DFT results

We ran r²SCAN+rVV10 on P63/mmc Hf(10-10) on Fd-3m Lu2Ti2O7(100) and found that its minimum atom–atom distance between film and substrate is 2.05 Å and its interface dipole Δ is -1.28 eV.
We ran r²SCAN+rVV10 on the NiAl(110) (Pm-3m)/PrSF(001) (P4/nmm) interface and found that its minimum atom–atom distance between film and substrate is 2.34 Å and its interface dipole Δ is 0.20 eV.
When the C(0001) (P6_3/mmc)/AgCd2GaS4(100) (Pmn2_1) interface is calculated with r²SCAN+rVV10, the minimum atom–atom distance between film and substrate is 3.19 Å and the interface dipole Δ is -0.30 eV.
We ran r²SCAN+rVV10 on the Yb3Si5(10-11) (P-62m)/SrO2(001) (I4/mmm) interface and found that its minimum atom–atom distance between film and substrate is 1.63 Å and its interface dipole Δ is -0.24 eV.
We ran r²SCAN+rVV10 on the ZrC(100) (Fm-3m)/K3Sb(0001) (P6_3/mmc) interface and found that its minimum atom–atom distance between film and substrate is 2.99 Å and its interface dipole Δ is 1.67 eV.
When the TaSi2(10-10) (P6_422)/KAs(001) (P2_12_12_1) interface is calculated with r²SCAN+rVV10, the minimum atom–atom distance between film and substrate is 2.55 Å and the interface dipole Δ is 2.74 eV.
When the V6Si5(010) (Ibam)/CdSe(11-20) (P6_3mc) interface is calculated with r²SCAN+rVV10, the minimum atom–atom distance between film and substrate is 2.39 Å and the interface dipole Δ is -0.64 eV.
We ran r²SCAN+rVV10 on the AgInTe2(001) (I-42d)/ZnSnSb2(100) (I-42d) interface, coincidence cell 2 and found that its d_min across the interface is 2.68 Å.
We ran r²SCAN+rVV10 on P63/mcm Ti5Si3(10-10) on R-3c AlF3(01-12) and found that its minimum atom–atom distance between film and substrate is 1.99 Å and its interface dipole Δ is -2.08 eV.
When P4/mmm TiAlN2(001) [rock salt (100)] on F-43m YNiSb(100) is calculated with r²SCAN+rVV10, the minimum atom–atom distance between film and substrate is 1.90 Å and the interface dipole Δ is -1.85 eV.
When the MgTiO3(01-12) (R-3)/GeO2(10-10) (P3_121) interface is calculated with r²SCAN+rVV10, the minimum atom–atom distance between film and substrate is 1.74 Å.
When Fd-3m YPt2(110) on P3121 Te(10-10) is calculated with r²SCAN+rVV10, the minimum atom–atom distance between film and substrate is 2.63 Å and the interface dipole Δ is -1.58 eV.